Computed values

cubic calcium metasilicate perovskite (#221) (+4.5% isotropic strain within the (110) plane) was studied in PBEsol, where its E_strained − E_unstrained equals 55.62 meV per atom and its mean biaxial stress (tension positive) equals 20.05 GPa. ScAlN2 (P4/mmm) (+2.4% biaxial strain in the (001) plane, other dimensions held) was studied in r2SCAN, where its E_strained − E_unstrained equals 17.89 meV per atom and its mean biaxial stress (tension positive) equals 11.50 GPa. strontium hexafluoroplumbate (SrPbF6) (#148) (+4.5% shear deformation between [1-100] and [11-20]) was studied in r2SCAN, where its E_strained − E_unstrained equals 1.749 meV per atom and its shear stress σs equals 0.431 GPa. Within r2SCAN+D3(BJ), Al4P2AsSb (R3m) (-1.5% biaxial strain in the (0001) plane) is found to have an E_strained − E_unstrained of 5.672 meV per atom and a mean biaxial stress (tension positive) of -2.696 GPa. ZrTiPd (P4/nmm) (+0.8% biaxial strain in the (001) plane) was studied in EAM (force field) (remark: doubtful: it relaxed to a cell whose proportions differ from the given one's by over 8%), where its E_strained − E_unstrained equals 0.260 meV per atom and its mean biaxial stress (tension positive) equals 0.308 GPa. Within rVV10, W3MoS5Se3 (#156) (under uniaxial strain of +0.8% in the [11-20] direction) is found to have an E_strained − E_unstrained of 0.723 meV per atom and a tension-positive uniaxial stress of 1.462 GPa. Within LDA, MgSnO2 (#107) (biaxially strained by +1% in the (100) plane, cell otherwise fixed) is found to have an E_strained − E_unstrained of 1.163 meV per atom and a mean biaxial stress (tension positive) of 1.336 GPa. Hf2ZrGa3Al6 (#69) (biaxially strained by +1.6% in the (001) plane, cell otherwise fixed) was studied in PET-MAD-S 1.6 (machine-learned potential), where its E_strained − E_unstrained equals 7.762 meV per atom and its mean biaxial stress (tension positive) equals 4.352 GPa. La2CoNiO6 (#148) (+1.2% shear deformation between [11-20] and [1-100]) was studied in PBEsol (remark: doubtful), where its E_strained − E_unstrained equals 0.269 meV per atom and its shear stress σs equals 0.696 GPa. InSiTe3 (#162) (under uniaxial strain of -0.8% in the [1-100] direction) was studied in MACE-MPA-0+D3(BJ) (machine-learned potential), where its E_strained − E_unstrained equals 0.337 meV per atom and its tension-positive uniaxial stress equals -0.442 GPa. Within r2SCAN, orthorhombic beryllium silicon nitride (#33) (biaxially strained by +1.6% in the (001) plane, cell otherwise fixed) is found to have an E_strained − E_unstrained of 8.094 meV per atom and a mean biaxial stress (tension positive) of 9.373 GPa. Ir3Au (#166) (-1% isotropic strain within the (0001) plane) was studied in SevenNet-0 (machine-learned potential), where its E_strained − E_unstrained equals 3.102 meV per atom and its mean biaxial stress (tension positive) equals -3.275 GPa. Within r2SCAN, GaAl3N2P2 (#6) (under uniaxial strain of +4.5% in the [001] direction) is found to have an E_strained − E_unstrained of 17.09 meV per atom and a tension-positive uniaxial stress of 8.245 GPa. YRu2GeSi (#107) (+2% isotropic strain within the (001) plane) was studied in optB86b-vdW, where its E_strained − E_unstrained equals 10.93 meV per atom and its mean biaxial stress (tension positive) equals 5.188 GPa. VPbO2 (#166) (under uniaxial strain of +3% in the [1-100] direction) was studied in r2SCAN (remark: doubtful), where its E_strained − E_unstrained equals -16.54 meV per atom. Within PBEsol, K4H2ClBr (P2/m) (+3% biaxial strain in the (001) plane) is found to have an E_strained − E_unstrained of 3.807 meV per atom and a mean biaxial stress (tension positive) of 0.707 GPa. powellite (calcium molybdate) (-2% isotropic strain within the (001) plane) was studied in MACE-MPA-0 (machine-learned potential), where its E_strained − E_unstrained equals 5.301 meV per atom and its mean biaxial stress (tension positive) equals -3.211 GPa. Within r2SCAN, CdZn4S2Te3 (#160) (biaxially strained by +1.6% in the (10-10) plane, cell otherwise fixed) is found to have an E_strained − E_unstrained of 5.262 meV per atom and a mean biaxial stress (tension positive) of 1.949 GPa. Within r2SCAN, Zn2Ga2O5 (#160) (-1.5% isotropic strain within the (10-10) plane) is found to have an E_strained − E_unstrained of 3.556 meV per atom and a mean biaxial stress (tension positive) of -3.484 GPa. PtAg3 (#221) (under uniaxial strain of +3% in the [111] direction, other dimensions fixed) was studied in EAM (force field), where its E_strained − E_unstrained equals 8.713 meV per atom and its tension-positive uniaxial stress equals 5.399 GPa. B2 NiMn (under uniaxial strain of -0.8% in the [110] direction) was studied in PET-OMat-S (machine-learned potential), where its E_strained − E_unstrained equals 0.295 meV per atom and its tension-positive uniaxial stress equals -0.887 GPa. Within r2SCAN, chalcopyrite magnesium silicon arsenide (#122) (-0.8% isotropic strain within the (100) plane) is found to have an E_strained − E_unstrained of 0.961 meV per atom and a mean biaxial stress (tension positive) of -0.814 GPa. In3Ga2As4Sb (#160) (-1% isotropic strain within the (0001) plane) was studied in HSE06, where its E_strained − E_unstrained equals 2.069 meV per atom and its mean biaxial stress (tension positive) equals -1.270 GPa. Within PBEsol, YMoN3 (#40) (-0.75% isotropic strain within the (010) plane) is found to have an E_strained − E_unstrained of 1.231 meV per atom and a mean biaxial stress (tension positive) of -1.828 GPa. Within PET-OMAD-S+D3(BJ) (machine-learned potential), ordered AlP0.5Sb0.5 (#160) (-1.5% isotropic strain within the (10-10) plane) is found to have an E_strained − E_unstrained of 3.954 meV per atom and a mean biaxial stress (tension positive) of -1.806 GPa. Within r2SCAN, ordered Sn0.125Si0.875 (#38) (under uniaxial strain of +0.75% in the [001] direction) is found to have an E_strained − E_unstrained of 0.445 meV per atom and a tension-positive uniaxial stress of 0.884 GPa. rock-salt SnSe (Fm-3m) (-3% uniaxial strain along [111]) was studied in optPBE-vdW, where its E_strained − E_unstrained equals 3.728 meV per atom and its tension-positive uniaxial stress equals -1.362 GPa. Within optPBE-vdW, ordered Mg0.5Zn0.5O (#31) (biaxially strained by +1.6% in the (001) plane, cell otherwise fixed) is found to have an E_strained − E_unstrained of 5.104 meV per atom and a mean biaxial stress (tension positive) of 4.031 GPa. fluorite-type PtAl2 (Fm-3m) (+1.2% uniaxial strain along [111]) was studied in MEAM (force field), where its E_strained − E_unstrained equals 1.758 meV per atom and its tension-positive uniaxial stress equals 2.612 GPa. germanium (Ge) (#96) (+3% isotropic strain within the (001) plane) was studied in r2SCAN, where its E_strained − E_unstrained equals 18.78 meV per atom and its mean biaxial stress (tension positive) equals 4.528 GPa. stibnite antimony trisulfide (#62) (biaxially strained by +4.5% in the (001) plane, cell otherwise fixed) was studied in PET-OMat-S+D3(BJ) (machine-learned potential), where its E_strained − E_unstrained equals 21.14 meV per atom and its mean biaxial stress (tension positive) equals 2.879 GPa. Within PBEsol, AlB7N8 (#156) (+0.5% isotropic strain within the (0001) plane) is found to have an E_strained − E_unstrained of 0.807 meV per atom and a mean biaxial stress (tension positive) of 4.444 GPa.